Simulation summary

Calculations on Y2Pd2Pt4Si [C2/m] with SOGGA11 (remark: doubtful: it includes the strain energy of another functional's geometry) yield an energy of mixing from Y2Pt6Si and Y2Pd6Si in the R-3m structure of -15.91 meV/atom.
With PET-MAD-S 1.6 (machine-learned potential), we obtain for Pt3Pd3Y2Si [P1] (remark: doubtful: the cell and its end members may not have kept one structure) an energy of mixing from Y2Pt6Si and Y2Pd6Si in the R-3m structure of -19.44 meV/atom.